First-principles data

Task: estimate the HSE06+D3(BJ)-ATM result for a neutral O vacancy defect (site 3 of 5) in SrTiGeO5 in P21/c (supercell size: 32 atoms).
Answer: theoretical max. energy gap near E_F 3.427 eV and theoretical E_gap (HOMO-LUMO) 3.427 eV

Q: What does AM05 give for a Pb substitutional on In (site 2 of 2) in In2GaAl2P5 in Cm (substitution level 1/6)?
A: The theoretical max. energy gap near E_F is 0.945 eV and the theoretical E_gap (HOMO-LUMO) is 0.000 eV.